| compound | space group | case | functional | remark | result |
|---|---|---|---|---|---|
| tetragonal Cd4Te2SeS | I-4 | - | the study of doping limits (r²SCAN+rVV10, against HSE06's band edges) | - | n-type Fermi-level pinning position below the conduction band edge -0.58 eV; p-type dopability limit above the valence band edge -0.16 eV |
| monoclinic BaBi2Ru8O24 | Cm | - | r²SCAN+rVV10 | - | G 35 GPa; Young modulus 94 GPa |
| rhombohedral CaGeN2 | R-3m | - | hybrid DFT (HSE06) | - | magnetization M 0.00 μ_B/atom |
| cubic Pd6GaO8 | Fm-3m | - | DFT (r2SCAN) | - | G 33 GPa; Young modulus 91 GPa |
| MgAlF5 | C2/c | - | DFT (r2SCAN) | - | heat of formation -3.81 eV per atom |
| cubic Nd3SbTe3 | P213 | - | DFT (PBEsol) | 4f moments left out | magnetization M 0.00 μ_B/atom |
| K2Ge2SiO7 | P21 | - | hybrid DFT (HSE06) | - | theoretical lowest direct bandgap 5.16 eV |
| monoclinic Lu2Sc4WN8 | Cm | He at an interstitial site | DFT (r2SCAN) | - | E_b of one added He atom -0.53 eV; lattice volume expansion due to a single helium interstitial 1.6 Å³; difference in total cell magnetic moment (with minus without one interstitial He atom) 0.00 μB |
| monoclinic InNbO4 | - | - | hybrid DFT (HSE06) | - | theoretical bandgap energy 4.84 eV |
| Mo3Ge2Si4 | Immm | (021) surface | DFT (r2SCAN) | - | workfunction 4.84 eV |
| monoclinic Ca2MgSc2HfO8 | P21/c | - | hybrid DFT (HSE06) | - | theoretical lowest direct bandgap 5.36 eV |
| orthorhombic LaI2Cl | Cmcm | - | r²SCAN+rVV10 | - | density 4.89 g/cm^3; energy above the convex hull of competing phases 29 meV/atom; cohesive energy (E_coh) 4.23 eV per atom |